Calculated properties

- gaseous WCl5(py)⁻, triplet, anion of: pentachloro(pyridine)tungsten: ωB97X-D3(BJ) highest Hirshfeld spin population on one Cl atom 0.14, Hirshfeld spin population on the pyridine ligand 0.09